Simulation summary

Crystal, Space group, Case, Method, Remark, Result
amorphous ternary oxide containing indium and zinc in a mole ratio of 1 to 1, -, "In atom (bonded to 6 O; 3.64 Å from the defect) at an O vacancy holding two H (charge +2; as one H on metal and a hydroxyl; the missing O was bonded to 2 In and 2 Zn; nearest metals Zn at 1.9 Å, In at 2.1 Å, Zn at 2.6 Å, In at 3.0 Å and In at 3.6 Å)", r²SCAN, "not checked against measurements; a learned potential made the glass; without the cell's charged background, about 0.2 eV higher per unit of positive charge; with the core hole its sign may differ", initial-state In 1s binding-energy shift (relative to its element's mean in the defect-free film) -0.09 eV; initial-state In 1s binding-energy shift (relative to the same atom without the defect) -0.06 eV
gallium monoarsenide (GaAs), -, "tantalum replacing gallium (Ta_Ga), charge +1, spin 1/2, about D2d symmetry, nucleus: Ga with 4 As at 2.44 to 2.48 Å, 4.05 Å from the atom with the most spin, mean of 8 alike", PBEsol on HSE06 geometries, -, net spin on the atom (in its Voronoi cell) 0.018 electrons
single Zn atom adsorbed on Ta(100), -, -, r2SCAN+rVV10, this method missed its lab check on barriers, hopping diffusion barrier in the easiest direction 0.742 eV
trigonal yttrium oxide fluoride, -, iron replacing yttrium (Fe_Y), r2SCAN with HSE06 band edges, less sure for a partly filled d or f shell; a charge may not be stable; the host's gap may be too narrow; this method missed its lab check, transition level above valence band (+1/0) 1.16 eV; transition level below conduction band (+1/0) 5.48 eV
solid Lu(C14H26NO2)3 (C14H26NO2 has SMILES COCCN=C(C=C([O-])C(C)(C)C)C(C)(C)C), -, "molecular crystal, space group P21/c, 4 formula units per primitive cell, hypothetical packing copied from the Er analogue", r2SCAN-D4//rev-vdW-DF2, the same calculation in rev-vdW-DF2 missed its lab check on differences between like compounds, static sublimation energy (no vibrations) 159.9 kJ/mol; sublimation enthalpy at 298 K (estimated as the static energy minus 2RT) 154.9 kJ/mol; D4 dispersion part of the static sublimation energy 124.8 kJ/mol
clean (110) facet of InAs, -, "etch step *In + *AsH2 + HBr(g) → *In-Br + AsH3(g) (HBr turning AsH2 into AsH3; once the site has reacted with 2 HBr), simulation cell of 1.57 nm²", r2SCAN+rVV10, the saddle covers only a later part of the step; so low a frequency is only rough, lower bound on the transition state's imaginary frequency 157 cm-1
3C-carborundum, "F-43m, no. 216", "fluorine replacing carbon (F_C), net magnetization 0 μB (q = +3), 1 μB (q = +2)", r²SCAN, such energies were too low in their lab check, vertical emission energy if radiative (electron capture at charge +3) 0.89 eV; vertical photoionization energy (electron release from charge +2) 1.23 eV; vertical emission energy if radiative (hole capture at charge +2) 0.49 eV; vertical photoionization energy (hole release from charge +3) 0.83 eV
clean MgO(100) slab, -, "reaction MgCl2(CH3CN)* + CH3CN(g) → MgCl2(CH3CN)2* at a top Mg atom (originally bonded to 5 O), surface area of 1.41 nm² per cell", rev-vdW-DF2//r2SCAN+rVV10, not checked against measurements; a state may be metastable, reaction energy of the ligand's uptake -0.59 eV
IrSi, Pnma, "dissolved Co, rich limits set by the pure elements or spontaneous vacancies, ignoring other compounds", PBEsol on r2SCAN geometries, the same calculation in r2SCAN missed its lab check; this route is in doubt, "equilibrium activation energy of diffusion by Si vacancies, from its most stable site (Ir-rich) 3.96 eV; equilibrium activation energy of diffusion by Si vacancies, from its most stable site (Si-rich) 8.33 eV"
reaction Ru(chd)(CO)* → Ru(chd)* + CO* on Ru(10-11), -, "chd: 1,3-cyclohexadiene", harmonic transition-state theory on RPBE//rev-vdW-DF2, "an adsorbate's ring lies on the surface, and has nearly left its metal; the barrier may be far too high, as the path may not begin at the reactant's lowest pose", "log10 of the forward rate constant in s⁻¹ (200 °C) 9.2; log10 of the forward rate constant in s⁻¹ (300 °C) 9.9; log10 of the forward rate constant in s⁻¹ (400 °C) 10.4; log10 of the backward rate constant in s⁻¹ (300 °C, per site at unit coverages) 8.4"
beta-gallium sesquioxide, "C2/m, no. 12", "cadmium replacing gallium (Cd_Ga), charge +1, spin 1, on the Ga site with 6 O at a mean 2.00 Å, about Cs symmetry, nucleus: O with 3 Ga at 1.89 to 2.13 Å and 1 Cd at 2.13 Å, 2.99 Å from the atom with the most spin", PBEsol on HSE06 geometries, "the sign means little, as η is near 1", quadrupole coupling eQVzz/h of ¹⁷O 2.89 MHz
wurtzite GaN, P63mc, "In on Ga's site next to a vacancy of Ga, charge -2, spin 1/2, about Cs symmetry, nucleus: Ga with 4 N at 1.90 to 1.97 Å, 1.9 Å from the atom with the most spin, mean of 2 alike", DD-PBE0 on HSE06 geometries, the isotropic part lacks core polarization, isotropic ⁶⁹Ga hyperfine coupling a -88.2 MHz; axial ⁶⁹Ga hyperfine coupling b (A∥ = a + 2b) 0.83 MHz